Computed values

Q: What does DFT (PBEsol) give for MgPb3TeS2Se (P1)?
A: The conduction-band effective mass is 0.23 m_0.

Task: estimate the MS0 result for Na2CdSiSe4 (I-42m).
Answer: conduction-band effective mass 0.22 m_0

Q: What does HSE06+D3 give for SO2Cl2 (Fdd2) (at 2 GPa)?
A: The conduction-band effective mass is 1.51 m_0.

Task: estimate the DFT (PBEsol) result for In4Ga2AlP7 (R3m) (uniaxial strain ∥ [1-100]: -0.5%).
Answer: conduction-band effective mass 0.10 m_0

Task: estimate the AK13 result for Al6N2P3As (P3m1).
Answer: conduction-band effective mass 0.26 m_0

Q: What does r²SCAN+D3(BJ)-ATM give for Al5GaN5As (P1)?
A: The conduction-band effective mass is 0.27 m_0.

Q: What does DFT (PBEsol) give for SrCu2O2 (I4_1/amd)?
A: The conduction-band effective mass is 0.30 m_0.

Q: What does DFT (PBEsol) give for Sr2ZrO2Te2 (I4/mmm) (remark: doubtful)?
A: The conduction-band effective mass is 0.46 m_0.

Q: What does hybrid DFT (HSE06) give for Bi2SiN2O2 (P-3m1) (remark: doubtful)?
A: The conduction-band effective mass is 4.10 m_0.

Q: What does WC give for Cu2InBTe4 (I-4)?
A: The conduction-band effective mass is 0.07 m_0.

Task: estimate the DFT (PBEsol) result for Cs2Na2HfSe4 (C222).
Answer: conduction-band effective mass 0.43 m_0

Task: estimate the hybrid DFT (HSE06) result for Ag4SiGeS6 (P1).
Answer: conduction-band effective mass 0.23 m_0